First-principles data

AlCo4Ti5 [P4/mmm, No. 123], -3% equibiaxial strain in (110)
functional: DFT-PBEsol
strain normal to the (110) plane: 3.261 %

Pd5SeY [P4/mmm, No. 123], uniaxially strained by +1.5% along [001]
functional: hybrid DFT (HSE06)
theoretical band gap: 0.0 eV

In4IrSc5 [P4/mmm, No. 123]
functional: LAK
density of states within about 0.2 eV of the Fermi level: 0.761 states/eV per atom

PdSiP2 [Ima2], on the lattice of NiSiP2
functional: DFT (r2SCAN)
mean distance to the nearest neighbour: 2.192 Å
mean distance from the Pd site to its 4 nearest neighbours: 2.284 Å

MoS4Sn, 2D form, biaxial in-plane strain ε = +1.6%
functional: hybrid DFT (HSE06)
ionization energy: 6.2 eV

Al12Nb2W [Cm, No. 8]
functional: PET-OMat-S (machine-learned potential)
remark: without LO-TO splitting
highest zone-center phonon frequency: 390 cm-1

ILiNi2O6 [R3, No. 146]
functional: DFT-PBEsol
largest spin moment on one atom: 1.301 μB

Ag2CrO2 [P-3m1, No. 164], ↑↑ spin arrangement
functional: hybrid DFT (HSE06)
largest spin moment on one atom: 2.773 μB

Pb5STe4 [R-3m, No. 166]
functional: DFT (r2SCAN)
formation energy: -0.5 eV/atom

CSbV6 [R-3, No. 148]
functional: MACE-MPA-0 (machine-learned potential)
remark: without LO-TO splitting
highest zone-center phonon frequency: 490 cm-1

Cu2HgSiS2Se2 [Fmm2]
functional: r²SCAN0
volume: 21 Å³/atom

AgCu5Ni2 [C2/m, No. 12], (010) in-plane biaxial strain of +2%, no out-of-plane cell relaxation
functional: hybrid DFT (HSE06)
net magnetic moment: 0.2 μB/atom

MgCdZnSe3 [P63mc], at 1.5 GPa
functional: DFT-PBEsol
hole mass (harmonic mean over directions): 0.325 m_e
median energy of the optical transitions: 5.274 eV

BeCuGaSe3 [Cc, No. 9], -1% equibiaxial strain in (001)
functional: hybrid DFT (HSE06)
volume: 20 Å³/atom

Al2SnTe [I-42d, No. 122]
functional: hybrid DFT (HSE06)
formation energy: -0.2 eV/atom

Cs2F5NaNbO [I4mm, No. 107], uniaxially strained by +1% along [110]
functional: SevenNet-0 (machine-learned potential)
volume: 18 Å³/atom

Cd4N3 [I4/mmm, No. 139]
functional: SevenNet-l3i5 (machine-learned potential)
formation energy: 0.7 eV/atom

Mo2N2SiW [P4mm, No. 99]
functional: hybrid DFT (HSE06)
theoretical band gap: 0.0 eV

Cu4MgZr [F-43m, No. 216]
functional: hybrid DFT (HSE06)
remark: doubtful: it includes the strain energy of another functional's geometry
formation energy: -0.1 eV/atom

Co2InGe [Fm-3m]
functional: PBEsol+DMFT
largest lasting moment of a d shell in the paramagnet: 0.424 μB
largest instantaneous moment of a d shell: 1.398 μB
mass enhancement of the quasiparticles: 1.818

As2Be [C2/c, No. 15], +0.8% equibiaxial strain in (001)
functional: hybrid DFT (HSE06)
theoretical smallest direct gap: 1.050 eV
hole mass (harmonic mean over directions): 0.216 m_e
energy relative to the unstrained cell: 1.094 meV/atom
mean in-plane stress, positive in tension: 1.194 GPa

Co3NiSi4Zr2 [P-4m2, No. 115]
functional: vdW-DF-cx
remark: doubtful: it includes the strain energy of another functional's geometry
formation energy: -0.8 eV/atom

Al2BIn2P5 [Cm, No. 8], +1.2% equibiaxial strain in (010)
functional: hybrid DFT (HSE06)
theoretical smallest direct gap: 1.577 eV
energy relative to the unstrained cell: 3.575 meV/atom
mean in-plane stress, positive in tension: 2.340 GPa

BaSiZn2 [R3m, No. 160]
functional: DFT-PBEsol
elastic Debye temperature: 268.5 K

BaCaMn4P4 [Pm, No. 6]
functional: DFT-PBEsol
remark: doubtful
formation energy: -0.6 eV/atom

C7H8N4Te [P2_1, No. 4]
functional: rev-vdW-DF2
remark: doubtful
hole mass (harmonic mean over directions): 5.061 m_e

BiO6Sr2Ta [C2/m, No. 12]
functional: DFT (LDA)
remark: doubtful: it includes the strain energy of another functional's geometry
formation energy: -2.9 eV/atom

MgIrRhAl [F-43m], +1% biaxial strain in the (001) plane
functional: SOGGA
density of states within about 0.2 eV of the Fermi level: 0.270 states/eV per atom
mean Fermi velocity: 9.160 10⁵ m/s
energy relative to the unstrained cell: 2.877 meV/atom
mean in-plane stress, positive in tension: 3.452 GPa

CGe7 [P-43m, No. 215]
functional: GFN1-xTB (tight binding)
bulk modulus: 84 GPa

AsLi2S4Tl [I-42m, No. 121], +1.5% equibiaxial strain in (100)
functional: TASK
onset of strong absorption (10 per μm): 3.838 eV
reflectance at 589 nm: 15.02 %
refractive index at 589 nm: 2.265
extinction coefficient at 589 nm: 0.000
refractive index at 193 nm: 2.366
extinction coefficient at 193 nm: 1.268

Al8As4N3Sb [P3m1, No. 156]
functional: MACE-MPA-0 (machine-learned potential)
remark: doubtful: it relaxed to a cell whose proportions differ from the given one's by over 8%
volume: 18 Å³/atom

FeNi4Pd4 [C2/m, No. 12], (100) in-plane biaxial strain of +2%, no out-of-plane cell relaxation
functional: EAM (force field)
energy relative to the unstrained cell: 11.01 meV/atom
mean in-plane stress, positive in tension: 6.547 GPa